SrSc2F8 (space group I-42m), temperature: 300 by PET-MAD, anharmonic (SCPH), static frequency at 300 K, on a structure that the potential relaxed and DFT didn't => static ω(Γ) of the lowest optical branch at T = 300 K (SCPH, MLIP) 78 cm^-1
As2 Cd2 Cl1 Sb1 (space group C2/c), temperature: 300 by PET-OMAD, anharmonic (SCPH), static frequency at 300 K, on a structure that the potential relaxed and DFT didn't => static ω(Γ) of the lowest optical branch at T = 300 K (SCPH, MLIP) 27 cm^-1